Task: estimate the DFT (PBE) result for VMnAlB2 in Amm2, orthorhombic.
Answer: near-Fermi-level density of states (DOS, window half-width ≈ 0.2 eV) 0.600 states/eV per atom

Task: estimate the SevenNet-l3i5+D3(BJ) (machine-learned potential) result for the (11-20) surface plane of ordered Sc0.25In0.5Ga0.25N in R-3m, rhombohedral (6.4 Å film).
Answer: surface energy per unit area 1.64 J/m^2

Task: estimate the DFT (PBE) result for ordered Mo0.5W0.5MnCo2P2 in Pm, monoclinic.
Answer: near-Fermi-level density of states (DOS, window half-width ≈ 0.4 eV) 0.748 states/eV per atom, spin polarisation near the Fermi level 3.33 % and largest local magnetic moment (spin contribution) 2.733 Bohr magnetons

Task: estimate the RPBE result for Sb on the Ge site (SbGe) (site 1 of 2) in ordered Ge1.5Si1.5N4 in C2, monoclinic (1 in 6).
Answer: total spin moment per cell 0.944 Bohr magnetons and largest local magnetic moment (spin contribution) 0.220 Bohr magnetons

Q: What does WC give for a (0001) film of NbC (about 9 Å thick, with Ta for the outermost Nb)?
A: The near-Fermi-level density of states (DOS, window half-width ≈ 0.2 eV) is 0.381 states/eV per atom.

Q: What does DFT (PBE) give for the (010) surface plane of PtPdSi2 in P21/m, monoclinic (7.2 Å film)?
A: The workfunction is 4.77 eV.

Task: estimate the DFT (PBE) result for the (100) surface plane of LiBaGaP2 in I-4m2, tetragonal (4.0 Å film) (remark: doubtful: it includes the strain energy of another functional's geometry).
Answer: surface energy per unit area 0.54 J/m^2

Q: What does PBE+D3 give for ordered In0.5Ga0.5P in Amm2, orthorhombic (remark: doubtful: it includes the strain energy of another functional's geometry)?
A: The ΔE_f is -0.33 eV per atom.

Task: estimate the DFT (PBE) result for the (110) surface of δ′-Ti2N in I41/amd (7.3 Å film).
Answer: near-Fermi-level density of states (DOS, window half-width ≈ 0.2 eV) 0.899 states/eV per atom

Task: estimate the DFT (PBE) result for TaTi3Si4 in Pmmm, orthorhombic.
Answer: near-Fermi-level density of states (DOS, window half-width ≈ 0.4 eV) 0.606 states/eV per atom

Task: estimate the DFT (PBEsol) result for the (100) surface plane of BaCdAsF in P4/nmm, tetragonal (4.4 Å film).
Answer: conduction band minimum below the vacuum level 2.91 eV

Task: estimate the DFT (r2SCAN) result for Cd on the Li site (CdLi) in LiSrSbS3 in P21/c, monoclinic (1 in 4) (remark: doubtful: it includes the strain energy of another functional's geometry).
Answer: substitutional energy 2.26 eV

Task: estimate the r2SCAN+D3(BJ) result for SnO2 in P-3m1.
Answer: computed band gap 2.28 eV
Measurements on SnO2 (tetragonal, P42/mnm) find a band gap of 3.54 eV (300 K).

Task: estimate the DFT (r2SCAN) result for the (110) surface plane of InAl2N3 in Cmc21, orthorhombic (4.9 Å film).
Answer: nearest-neighbor distance averaged over all atoms 1.872 angstrom, film thickness (nucleus to nucleus) 3.163 angstrom and min. internuclear distance 1.792 angstrom

Task: estimate the DFT (r2SCAN) result for Sb on the Cd site (SbCd) in ilmenite-type cadmium metagermanate (25% Sb).
Answer: computed largest E_g near the Fermi energy 1.874 eV and computed highest occupied to lowest unoccupied eigenvalue gap 0.000 eV

Q: What does PBE+D3(BJ) give for gamma-gallium(II) selenide in R3m, rhombohedral?
A: The ΔE_f is -0.57 eV per atom.
Experiment gives GaSe (phase not stated) a formation enthalpy of -146.4 kJ/mol (298 K).

Task: estimate the r2SCAN+D3(BJ)-ATM result for the (11-20) surface plane of hexagonal yttrium(III) oxide in P-3m1, trigonal (9.2 Å film).
Answer: conduction band minimum below the vacuum level 1.18 eV
As measured, Y2O3 (Ia-3) has an electron affinity of 1.84 eV.

Q: What does DFT (PBE) give for the (11-20) surface of InAlCTe in R3m (3.6 Å film)?
A: The computed band gap is 0.82 eV.

Q: What does PW91 give for the (001) surface plane of titanium mononitride (TiN) (4.2 Å film) (remark: doubtful: it includes the strain energy of another functional's geometry)?
A: The surface energy per unit area is 1.27 J/m^2.

Task: estimate the DFT (r2SCAN) result for the (010) surface of LaAu in Cmcm (11.4 Å film).
Answer: workfunction 2.75 eV

Task: estimate the PW91 result for ordered In0.8Al0.2Sb in I-4, tetragonal.
Answer: computed band gap 0.00 eV

Task: estimate the PET-OMAD-S (machine-learned potential) result for AgAu3Cd4Sb4 in P-43m.
Answer: bulk modulus B 76 GPa

Q: What does r2SCAN+SOC give for the (100) surface of LiAuO in I4/mmm (4.6 Å film) (remark: doubtful: it includes the strain energy of another functional's geometry)?
A: The surface energy per unit area is 1.73 J/m^2.

Task: estimate the optB88-vdW result for In on the Si site (InSi) (next to 1 Ge, 4 Si and 5 W) in W3GeSi5 in Fmm2, orthorhombic (6.67% In) (remark: doubtful).
Answer: near-Fermi-level density of states (DOS, window half-width ≈ 0.4 eV) 0.189 states/eV per atom